Calculated properties

1. MgSiO₃ in the amorphous state, reaction Si-O + NH3 → Si-NH2 + H-O of one molecule with one Si-O bond, at one 1.62 Å bond picked as typical, with the attacked Si bonded to 4 O, and the leaving O to 1 Si and 3 Mg at angles of 80°, 128° and 139° to the bond, in the product: r2SCAN+rVV10 (remark: a learned potential made the glass; other bonds change too) net charge on the attacked Si by Bader partitioning 3.20 e, q_Bader(leaving O) -1.42 e, AIM charge on the nitrogen atom from the reactant molecule -1.76 e, QTAIM charge of the transferred H atom 0.59 e
2. O2 adsorbed on Ru(10-11): detailed balance with unit sticking on RPBE//rev-vdW-DF2 (remark: the same calculation in rev-vdW-DF2 missed its lab check on binding energies; some starts fell apart, so it may be short-lived) log10 k_des(200 °C) in s⁻¹ -2.1, log10 k_des(300 °C) in s⁻¹ 1.1, log10 k_des(400 °C) in s⁻¹ 3.3
3. B1 magnesia, phosphorus-on-magnesium substitution, +1 charge state, 1 × 10²⁰ defects per cm³, at 300 K within the relaxation time approximation, excluding scattering by free carriers: PBEsol (partly with r2SCAN force constants) + T-matrix and Boltzmann transport (remark: the same calculation in r2SCAN missed its lab check on dopants that give free carriers; the defect's scattering is probably a little low) frequency below which phonons contribute 50% of κ_L 5.4 THz, phonon MFP at 50% thermal conductivity accumulation 30 nm
4. gas-phase bond fission of ReOCl₂ yielding ReCl₂ + O: ωB97M-V//ωB97X-D3(BJ) (remark: not checked against measurements) dissociation energy at 0 K 6.45 eV
5. indium gallium oxide (amorphous, 1 In per 5 Ga), Ga atom (bonded to 4 O; 3.77 Å from the defect) at an O vacancy (charge +2; the missing O was bonded to 3 Ga; nearest metals Ga at 2.0 Å, Ga at 2.1 Å, Ga at 2.5 Å, In at 3.0 Å and Ga at 3.3 Å): LAK on r2SCAN geometries (remark: such values missed their lab check; a learned potential made the glass) nuclear quadrupole coupling constant C_Q of ⁷¹Ga -21.4 MHz
6. gas-phase reaction Ga(tBu)3 → GaH(tBu)2 + Me2C=CH2: PBE0-D3(BJ) (remark: the same calculation in ωB97M-V missed its lab check) one-step enthalpic barrier at 298 K 138.4 kJ/mol, single-step entropy of the transition state relative to the reactants at 298 K and 1 bar 3 J/(mol K)
7. H-covered Si(100)-(2×1) at 1 ML (one H per dimer atom), reaction Si-H* + AlMe3 → Si-AlMe2* + CH4 (ligand exchange on a hydrogen-ended surface), surface supercell of 1.18 nm²: r2SCAN+rVV10 Al-Si bond length of the newly formed bond in the product 2.45 Å
8. amorphous In-Ga-Zn oxide (In:Ga:Zn = 5:1:3), In atom (bonded to 6 O; 3.37 Å from the defect) at interstitial H (charge +1; as a hydroxyl; nearest metals In at 2.3 Å, In at 2.5 Å, In at 2.6 Å, Ga at 2.6 Å and In at 3.2 Å): LAK on r2SCAN geometries (remark: such values missed their lab check, which had only other elements; a learned potential made the glass) indium-115 quadrupolar coupling C_Q 162 MHz
9. SiF₄* → SiF₃* + F* step on the Ni-terminated δ-Ni₂Si(100) slab (axes b < a < c): RPBE//rev-vdW-DF2 (remark: the reactant is unbound in this method, so this means little) energy barrier for the surface reaction from the adsorbed initial state 1.12 eV
10. oxidative addition IrCl₃(g) + HCl(g) → IrHCl₄(g): ωB97X-D3(BJ) Hirshfeld charge on Ir in the product 0.38 e
11. Al3Li (Pm-3m), randomly placed Li vacancies, 5.8 per 100 lattice sites, or 23% of the Li sites: PBEsol typical Li–Li nearest-neighbor distance 3.95 Å, typical nearest-neighbor distance from Li to Al 2.80 Å, typical Al–Al nearest-neighbor distance 2.77 Å
12. hexafluorobutadiene adsorbed on α-quartz SiO2(0001) with 9.7 geminal silanols per nm², coverage 0.70 per nm², intact: rev-vdW-DF2//r2SCAN+rVV10 (remark: the same calculation in r2SCAN+rVV10 missed its lab check) adsorption energy E_ads (negative = exothermic) -0.33 eV
13. bare Ru(0001) versus amorphous SiO2 with 4.1 Si-CH3 per nm², initial uptake of tricarbonyl(trimethylenemethane)ruthenium after the inhibitor aniline (100 Pa; a full layer wherever it stays), at 10 Pa precursor: transition-state theory on r2SCAN+rVV10 (no better than guessing on published processes) (remark: this method missed its lab check on sticking probabilities; first steps on ideal surfaces, not a film's selectivity; one patch of a glass that a learned potential made; the slab may have a lower form; this approach missed its lab check on selectivity; uptake on Ru(0001) may be too high; uptake on methylated SiO2 is rough) log10 of the uptake rate on Ru(0001) over that on methylated SiO2 (150 °C) 19.5, log10 of the uptake rate on Ru(0001) over that on methylated SiO2 (250 °C) 16.2, log10 of the uptake rate on Ru(0001) over that on methylated SiO2 (350 °C) 13.9
14. cobalt monoaluminide (Pm-3m), free-standing (110) nanofilm (thickness 0.8 nm), slab of 4 atomic layers, ordered F adlayer (8.9 atoms/nm²) on the top surface, 300 K, transport along [001], projected onto atomic spheres: PBEsol ballistic conductance fraction on the F adatoms 1.2 %, proportion of the total ballistic conductance G_bal on the Al and Co atoms of plane 1 from the top 25.0 %, proportion of the total ballistic conductance G_bal on the Al and Co atoms of plane 2 from the top 22.1 %, proportion of the total ballistic conductance G_bal on the Al and Co atoms of plane 3 from the top 18.4 %, proportion of the total ballistic conductance G_bal on the Al and Co atoms of plane 4 from the top 33.3 %
15. polar Pca2₁ phase of ZrO₂ with 6.25 cat.% Lu and 6.25 cat.% Ta, fully relaxed, one Zr₂₈Lu₂Ta₂O₆₄ special quasirandom structure (SQS), single-domain, x_1 along the long axis and x_3 along P, with P referenced to fluorite: r²SCAN (remark: not checked against measurements) elastic stiffness constant C11 345 GPa, elastic stiffness constant C22 383 GPa, elastic stiffness constant C33 375 GPa, elastic stiffness constant C23 125 GPa, elastic stiffness constant C13 101 GPa, elastic stiffness constant C12 132 GPa
16. bixbyite In2O3 (Ia-3), Fe on In's site, on the In site with 6 O neighbours at a mean 2.18 Å, net spin 3 μB at charge +2 and 4 μB at charge +1, in a metastable form at charge +1: r²SCAN (remark: a lower electronic state was found; from an extrapolated curve; such barriers missed their lab check, and real ones can be far lower) classical electron trapping barrier from configuration-coordinate potential energy curves, defect charge +2 before capture 0.03 eV, Marcus electron-capture barrier, q = +2 0.04 eV
17. isolated system of one neutral lutetium atom and one neutral thallium atom, different orbitals for different spins, lowest state found: scalar-relativistic r2SCAN net number of unpaired spins at a separation of 1 Å 2, net number of unpaired spins at a separation of 1.1 Å 2, net number of unpaired spins at a separation of 1.2 Å 4, net number of unpaired spins at a separation of 1.3 Å 4, net number of unpaired spins at a separation of 1.4 Å 4, net number of unpaired spins at a separation of 1.5 Å 4
18. the gas-phase reaction Al(N(CH3)2)F2 → Al(CH3NCH2)F + HF: ωB97M-V//PBE0-D3(BJ) (remark: not checked against measurements) heat of reaction, ΔH, at 298 K 355.5 kJ/mol
19. hcp Os(0001)/fcc Rh(111) interface, listed bottom to top, strain ≤ 0.9%, close-packed rows parallel: RPBE (remark: the same calculation in r2SCAN missed its lab check; an idealized interface) interfacial work of adhesion, Rh overlayer on Os 4.63 J m-2
20. pseudomorphic Re on Al(100): r2SCAN+rVV10 film strain from lattice misfit, fcc (100) at the same volume per atom as the unstrained state (positive for tension) 2.8 %
21. wurtzite ZnO doped with 8.33% Mg on the cation sites, cell relaxed to zero stress, single Zn₄₄Mg₄O₄₈ SQS, all units switched together via the layered hexagonal phase: PBEsol c-axis spontaneous polarization, half the polarization change on switching 85.0 μC/cm²
22. substitutional nitrogen impurity (N_O) in amorphous In-Ga-Zn-O of composition In:Ga:Zn = 1:1:2, at the oxygen site bound to zinc at 1.97 and 2.07 Å and to indium at 2.13 and 2.29 Å prior to defect formation: HISS (remark: a learned potential made the glass; not checked against measurements, and a related check on crystals missed; a single hole may be bound too weakly; one site in one model) effective U parameter (correlation energy) 0.15 eV
23. polar Pca2₁ phase of Hf₀.₅Zr₀.₅O₂ with 6.25 cat.% Y and compensating vacancies on 1.56% of O sites, (111)-oriented film at +2% epitaxial strain, biaxial, one Hf₁₅Zr₁₅Y₂O₆₃ special quasirandom structure, uniform switching through the t-phase: PBEsol (remark: not checked against measurements) polarisation switching barrier 30.9 meV per formula unit, energy of the switched state referenced to the as-built state, dopants staying on the same sites 9.9 meV per formula unit, c-axis spontaneous polarization, half the polarization change on switching 44.0 μC/cm²
24. 3C polytype of SiC (F-43m) with aluminum substituting for 3.7% of the silicon at a dopant density of 1.8×10²¹ cm⁻³, periodic dopants in charge state q = 0, undoped lattice parameters from r2SCAN, w/o SOC: r²SCAN (remark: not checked against measurements) valence band maximum minus Fermi energy for the pristine crystal with an equal number of holes in the rigid-band picture 0.180 eV, electronic density of states at E_F from the undoped band structure, held rigid with the same number of valence band holes 1.4e+22 per eV per cm³